Calculated properties

We ran PET-OMat-S (machine-learned potential) on trigonal SnSiGe2 (P3m1, #156) (P3m1 order with 25% unlike pairs) and found that its configurational energy (P31m ordering taken as zero) is 0.239 meV per atom.
We ran PBEsol+D3(BJ) on trigonal Ga2In2S2TeSe (P3, #143) (remark: doubtful: it includes the strain energy of another functional's geometry) and found that its configurational energy (P31m ordering taken as zero) is -0.030 meV per atom.